DFT results

formula & case & functional & remark & result \\
\hline
reaction Rh(EtCp)(chd)* + H* → Rh(chd)* + EtCpH* on Rh(100) & EtCpH: 1-ethylcyclopentadiene, chd: 1,3-cyclohexadiene & harmonic transition-state theory on r2SCAN+rVV10//rev-vdW-DF2 & the same calculation in rev-vdW-DF2 missed its lab check on barriers; the path may rise further; only an estimate, as no saddle converged & log₁₀(k$_1$/s⁻¹), forward step, per site with θ = 1 for each adsorbed reactant, T = 200 °C 11.4; log₁₀(k$_1$/s⁻¹), forward step, per site with θ = 1 for each adsorbed reactant, T = 300 °C 11.8; log₁₀(k$_1$/s⁻¹), forward step, per site with θ = 1 for each adsorbed reactant, T = 400 °C 12.0; log10 of the reverse rate constant in s⁻¹ at 300 °C, per site at unit coverages -5.9 \\
reaction Ru(Me-amd)2(CO)2* → Ru(Me-amd)(CO)2* + Me-amd* on Ru(10-15) precovered with 1.8 Me-amd per nm² & 1.69 nm² cell, Me-amd: N,N'-dimethylacetamidinate & harmonic transition-state theory on RPBE//rev-vdW-DF2 & the barrier may be far too high, as the path may not begin at the reactant's lowest pose; may be too fast, as any rise to the separated fragments isn't counted; the reactant is unbound in this method, so this means little & 200 °C forward rate constant, log10(k/s⁻¹) 13.0; 300 °C forward rate constant, log10(k/s⁻¹) 13.1; 400 °C forward rate constant, log10(k/s⁻¹) 13.1 \\
the reaction CHCCCHCCHO* → CHCCCHCCO* + H* on Ir(100) & - & harmonic transition-state theory on r2SCAN+rVV10//rev-vdW-DF2 & the same calculation in rev-vdW-DF2 missed its lab check on barriers & 200 °C forward rate constant, log10(k/s⁻¹) 6.4; 300 °C forward rate constant, log10(k/s⁻¹) 7.7; 400 °C forward rate constant, log10(k/s⁻¹) 8.6; log10 of the reverse rate constant in s⁻¹ at 300 °C, per site at unit coverages 5.7 \\
reaction Mo((CH3)3CN)2(N(CH3)2)2* → Mo((CH3)3CN)2(CH3NCH2)(N(CH3)2)* + H* on Mo(321) precovered with 3.0 N(CH3)2 per nm² & 1.67 nm² cell & harmonic transition-state theory on RPBE//rev-vdW-DF2 & the program warned about an electronic state; an adsorbed state may be short-lived; may be too fast, as any rise to the separated fragments isn't counted; further bonds break past the saddle; the reactant is unbound in this method, so this means little & 200 °C forward rate constant, log10(k/s⁻¹) -67.1; 300 °C forward rate constant, log10(k/s⁻¹) -54.3; 400 °C forward rate constant, log10(k/s⁻¹) -45.4 \\